Calculated properties

r2SCAN meta-GGA predicts that Nb6Mo5Cu (Immm) has a plasma frequency of 4.57 eV, a rms Fermi velocity of 4.44 ×10⁵ m/s, a resistivity times mean free path of 11.5 ×10⁻¹⁶ Ω m², a lowest plasma frequency of 4.22 eV, a highest plasma frequency of 4.90 eV and a resistivity times mean free path along best axis of 9.94 ×10⁻¹⁶ Ω m².
r2SCAN meta-GGA gives recoil-free γ-ray resonance absorption by osmium-189 in cubic YbOsF6 (#225) an isomer shift against a source of ¹⁸⁹Ir (Os) of 2.55 mm/s.
r2SCAN meta-GGA predicts that trigonal SrPtF6 (#163) has a mean electron effective mass of 5.60 electron masses.
r2SCAN+rVV10 predicts that monoclinic BrF4·2HF (#7) has a distance to the next valence band of its spin of 0.00 eV.
r2SCAN+U gives trigonal MnInAlF6 (#149) an other spins edge below the valence band top of 0.26 eV and an other spins edge above the conduction band bottom of 0.04 eV.
r2SCAN+rVV10 gives C14H34B18CoOS4 (P1) a quadrupole coupling size (O) of 8.04 MHz and a highest NQR line (O) of 2.20 MHz.
r2SCAN+U predicts that monoclinic PbMoF5 (#15) has an energy above hull of 26 meV/atom, a density of 5.34 g/cm³ and a formation energy with spin-orbit coupling of -2.617 eV/atom.
r2SCAN meta-GGA gives orthorhombic V3CoN (#63) a formation energy of -0.64 eV per atom.
r2SCAN meta-GGA gives cubic Ba4CaNb3O12 (#229) a field gradient's asymmetry (Nb) of 0.00, a quadrupole coupling size (Nb) of 164 MHz and a highest NQR line (Nb) of 27.4 MHz.
r2SCAN meta-GGA gives orthorhombic potassium trifluoroargentate(II) (#62) a formation energy of -2.05 eV per atom.
HSE06 hybrid DFT gives orthorhombic Sr2NiSi (#38) a computed band gap of 0.00 eV.
r2SCAN meta-GGA predicts that rhombohedral Li3Tl(NO3)4 (#155) has an electrons per atom (filled shells, Tl 6s) of 1.9, a band centre from the valence band top (filled shells, Tl 6s) of -2.08 eV, an electrons per atom (filled shells, Tl 6p) of 0.5, a band centre from the valence band top (filled shells, Tl 6p) of -5.22 eV, an electrons per atom (filled shells, N 2p) of 1.8 and a band centre from the valence band top (filled shells, N 2p) of -8.12 eV.
r2SCAN meta-GGA gives tetragonal Sr2Pd4BiSb3 (#115) an interband ε2 (0.5 eV) of 112, an interband ε2 (0.75 eV) of 43, an interband ε2 (1 eV) of 27, an interband ε2 (1.25 eV) of 25, an interband ε2 (1.5 eV) of 15 and an interband ε2 (2 eV) of 6.6.
r2SCAN+rVV10 predicts that NaUBr6 (C2/c) has a volume of 33.7 Å³ per atom.
r2SCAN+rVV10 gives monoclinic selenium disulfide (#5) an elastic constant (C44) of 16.5 GPa, an elastic constant (C55) of 11.8 GPa, an elastic constant (C66) of 5.7 GPa, an elastic constant (C15) of -3.8 GPa, an elastic constant (C25) of 5.8 GPa and an elastic constant (C35) of -2.8 GPa.
r2SCAN meta-GGA gives orthorhombic Sc5Rh6Au (#71) a states at the Fermi level of 0.33 per eV per atom.